Calculated properties

CCSD(T) with measured sublimation enthalpies predicts that the reaction Al(C2H5)3(g) + 1/2 [Cu(Me-amd)]2(g) → Cu(s) + Al(Me-amd)(C2H5)2(g) + C2H4(g) + 1/2 H2(g) (Me-amd: N,N'-dimethylacetamidinate) has a ΔH_r at 298 K of -0.91 eV.

ωB97M-V with measured sublimation enthalpies gives the reaction Ir(hfac)(CO)2(g) + 1/4 B2H6(g) → Ir(s) + 1/2 BH2OC(CF3)(CHC(CF3)(O))(g) + 1/2 Hhfac(g) + 2 CO(g) (Hhfac: hexafluoroacetylacetone (enol), hfac: hexafluoroacetylacetonate) (remark: this method missed its lab check) a ΔH_r at 298 K of 0.13 eV.

ωB97M-V with measured sublimation enthalpies gives the reaction 2 WOCl4(g) + 3 HCHO(g) → W(s) + WO2Cl2(g) + 3 CO(g) + 6 HCl(g) (remark: this method missed its lab check) a ΔH_r at 298 K of 0.52 eV.

ωB97M-V with measured sublimation enthalpies gives the overall deposition reaction PtF₆(g) + 3/2 Si₂H₆(g) → Pt(s) + 3 SiF₂(g) + 9/2 H₂(g) (remark: this method missed its lab check) a ΔH_r at 298 K of -15.15 eV.